Calculated properties

amorphous Ga-Zn-O with Ga:Zn = 5:1, Ga atom (bonded to 4 O at 1.84 to 1.88 Å) (the lower in coupling of 2 such), quenched, defect-free, sample ID 3 / r²SCAN with semicore states (remark: such values missed their lab check; a learned potential made the glass) / ⁷¹Ga quadrupolar coupling constant C_Q: -9.2 MHz